First-principles data

Within HISS, a N-on-B antisite defect in h-boron nitride (#194) (net spin 1 μB at charge +1 and 0 μB at charge 0) (remark: such barriers missed their lab check, and real ones can be far lower) is found to have a classical activation energy for hole capture at charge 0, from the CC diagram of 0.55 eV and a Marcus-theory energy barrier to hole capture, initial charge 0 of 0.53 eV.

Within DFT-r2SCAN, cubic rhodium (#225) (in uniaxial strain normal to (110), lateral lattice held) (remark: run without spin, though a magnetic state lies lower at the highest stress; past the first instability in r2SCAN) is found to have a stored elastic energy at 12% elongation of 209.3 meV/atom, a stored elastic energy at 15% elongation of 293.9 meV/atom, a stored elastic energy at 18% elongation of 382.0 meV/atom, a stored elastic energy at 21% elongation of 471.3 meV/atom, a stored elastic energy at 24% elongation of 560.3 meV/atom and a stored elastic energy at 27% elongation of 649.3 meV/atom.

Within harmonic transition-state theory on rev-vdW-DF2, the surface reaction AlI3* → AlI2* + I* on RhAl (110), Al/Rh-terminated, carrying 4.9 I per nm² beforehand (1.01 nm² cell) (remark: this method missed its lab check on clean surfaces' barriers; the barrier may be too high, as the path starts above the reactants' lowest state; any barrier to entering the layer is left out; no saddle, and the path may rise further; may be too fast, as any rise to the separated fragments isn't counted) is found to have a log10 γ (reaction probability per gas-phase collision with the surface, no blocking by the layer, 300 °C) of -3.2.

Within r2SCAN ΔSCF on r2SCAN+rVV10 geometries, a C atom (bonded to 3 H and Al; one of 2 alike) of intact adsorbed AlMe2(OiPr) on α-cristobalite SiO2(101) surface with 4.9 F atoms per nm² (coverage 0.61 per nm²) (remark: its lab check passed, but had no case like this) is found to have a C 1s BE (vs. E_vac of the adsorbate-free surface, one-point calibration to experiment) of 289.59 eV.

Within r2SCAN with a full core hole, the mean spectrum of 64 random O atoms in amorphous InGaZnO4 of low density (5.24 g/cm³) (defect-free, 1 eV broadening, energy scale calibrated to ZnO's measured peak) (remark: not checked against measurements; a learned potential made the glass) is found to have a X-ray absorption cross section at the single peak of the oxygen K edge of 0.95 Mb.

Sr on Hf's site next to a vacancy of O in monoclinic HfO2 (P21/c) (on the O site with 3 Hf neighbours at a mean 2.08 Å, net spin 1 μB at charge +1 and 0 μB at charge 0) was studied in DFT-HSE06 (remark: one charge is never the lowest (negative U); the host also self-traps holes; from an extrapolated curve; such barriers missed their lab check, and real ones can be far lower), where its classical activation energy for hole capture at charge 0, from the CC diagram equals 0.10 eV and its Marcus-theory energy barrier to hole capture, initial charge 0 equals 0.12 eV.

Within HISS, Al-site Ga complexed with interstitial H in α-alumina (#167) (net spin 0 μB at charge -1 and 1 μB at charge -2) (remark: such values missed their lab check) is found to have a structural relaxation energy of the q = -1 state from the atomic positions of the q = -2 state of 1.83 eV, a mean number of phonons emitted (Huang–Rhys factor) on relaxing in charge state -1 from the charge -2 geometry of 32, an effective mode energy in charge state -1, one-dimensional -1/-2 configuration coordinate of 51 meV, an effective mode energy in charge state -2, one-dimensional -1/-2 configuration coordinate of 49 meV and an emission bandwidth at 0 K for hole capture by a center of charge -2 of 0.75 eV.

the reaction Si2Cl6* → 2 SiCl3* on Si-terminated PtSi(011) (axes b < a < c) precovered with 5.7 Cl per nm² (1.58 nm² cell) was studied in RPBE//rev-vdW-DF2 (remark: the surface itself rearranges; the layer rearranges into a higher form than its reference, and a lower one may exist; a lower path, on which other bonds change too, may exist; the reactant is unbound in this method, so this means little), where its activation energy from the adsorbed reactant equals 6.36 eV.

(Y,Nb)-codoped HfO2 in the non-polar Pbcn phase, with Y on 6.25% and Nb on 6.25% of cation sites (clamped to the polar phase's (001) plane at -2% biaxial strain, in its own lowest orientation, one quasi-random Hf28Y2Nb2O64 cell) was studied in DFT-PBEsol (remark: not checked against measurements), where its shortest lattice parameter of the pseudocubic cell equals 4.929 angstrom, its middle pseudocubic lattice parameter equals 5.131 angstrom and its longest pseudocubic lattice parameter equals 5.737 angstrom.

The band of the skeletal bend at Mo bonded to five F and three Ru (mixed with the skeletal bend at Ru bonded to F and 9 Ru; one mode per cell) at the reacting site after the step MoF6 → MoF5* + F* on bare Ru(0001) surface (1.0 nm² cell) was studied in r2SCAN+rVV10 (remark: such values missed their lab check in r2SCAN+rVV10; the product may have lower forms), where its harmonic vibrational wavenumber ν̃ equals 317 cm^-1.

Within DFT-HSE06, a Ga vacancy with added 3 H near the interface of SiO2 on the polar faces of GaN (3.3 Å into the GaN from interface 1, the Ga face, (0001), of GaN against SiO2) (remark: one site in one model; not checked against measurements) is found to have a binding energy against dissociation into 3 free H atoms (positive = bound), with charge 0 conserved of 14.06 eV, an energy gained on binding 3 isolated hydrogen atoms, Fermi level at mid-gap of GaN of 13.55 eV and a dissociation energy into 3 free H atoms, Fermi level at the CBM of GaN of 9.37 eV.

cation-codoped polar orthorhombic ZrO2 containing Y (6.25% of cation sites) and Nb (6.25% of cation sites) (clamped to the polar phase's (001) plane at +2% biaxial strain, in its own lowest orientation, one quasi-random Zr28Y2Nb2O64 cell) was studied in r2SCAN+rVV10, where its Bader charge of Y (average) equals 2.26 e, its Bader charge of Zr (average) equals 2.69 e, its Bader charge of Nb (average) equals 2.87 e and its Bader charge of O (average) equals -1.34 e.

Within PBEsol ΔSCF on HSE06 geometries, an O atom (bonded to 2 Al at 1.75 to 1.76 Å and 1 Hf at 2.11 Å; 2.4 Å from the defect's centre; 0.9 Å into the amorphous Al2O3 from the interface) at interstitial H (charge -1; 0.1 Å into the amorphous HfO2 from the interface) in a stack of a-HfO2-coated a-Al2O3 (remark: atoms' shifts narrowly missed their lab check; one small model of the interface; includes a wider rearrangement of the stack) is found to have an O 1s binding energy shift with respect to the same atom without the defect of -0.49 eV, an initial-state term of ΔE_B(O 1s) relative to the same atom in the defect-free model of -0.50 eV and a contribution of final-state screening to the oxygen 1s XPS shift compared with the same atom without the defect of 0.01 eV.

Within optB86b-vdW on r2SCAN geometries, vacancy-mediated In diffusion in hexagonal zirconium (#194) (on Zr's site, paired with a vacancy of Zr) (remark: the same calculation in r2SCAN missed its lab check on differences between solutes) is found to have an intrinsic diffusion activation energy (equilibrium vacancies) of 2.88 eV and an E_a for diffusion at constant c_v of 0.71 eV.

Within PBEsol on HSE06 geometries, Al-site Sc complexed with interstitial N in wurtzite aluminum nitride (charge +2, spin 1/2, about Cs symmetry, nucleus: Sc with 6 N at 2.00 to 2.34 Å, part of the defect, 2.33 Å from the atom with the most spin) (remark: transition-metal guests' couplings missed their lab check) is found to have an isotropic ⁴⁵Sc hyperfine coupling constant A_iso of -11.2 MHz and an axial anisotropic part b of the scandium-45 hyperfine tensor (A∥ = a + 2b) of 1.33 MHz.

The reaction Si-H* + Cu(dmap)2 → Si-Cu(dmap)* + Hdmap (ligand exchange on a hydrogen-ended surface; dmap = 1-dimethylamino-2-propoxo) on H-saturated Si(100)-(2×1) dimer surface, one H per dimer atom (1.18 nm² cell) was studied in HSE06-D3(BJ)//r2SCAN+rVV10 with a ωB97M-V cluster correction (remark: not checked against measurements; a lower path may exist; crowded by its periodic images; the saddle may be that of another motion), where its transition-state energy relative to the adsorbed state equals 0.62 eV, its ΔE_TS with reactants at infinite separation as reference equals -0.17 eV and its reverse barrier from the adsorbed products equals 0.60 eV.